Crystal	Space group	Theory	Result
Ba5NiBi2	Pbam	r2SCAN+rVV10	density 6.00 g cm⁻³; E_coh per atom 3.36 eV/atom; electronic density of states at the Fermi level N(E_F) 0.426 per eV per atom
Ra2PtAu2	Cmcm	r2SCAN	density 11.20 g cm⁻³; decomposition energy (negative if stable) 36 meV/atom; E_coh per atom 3.81 eV/atom; electronic density of states at the Fermi level N(E_F) 0.27 per eV per atom
triclinic Ni2V4MoO15	P-1	r2SCAN+U+rVV10	density 4.44 g cm⁻³; decomposition energy (negative if stable) 47 meV/atom
triclinic CoGa3(BO3)4	P-1	r2SCAN	density 4.98 g cm⁻³; decomposition energy (negative if stable) 18 meV/atom; E_coh per atom 5.83 eV/atom